Calculated properties

Calculations on CsZnTl4 (Cmcm) with RPBE (remark: +0.55 eV on another face) yield an adsorption energy of CO less that of COOH by RPBE of 0.03 eV.
With r2SCAN, we obtain for the (2 1 0) facet of InMgPt (Pnma, #62) a work function of 4.18 eV.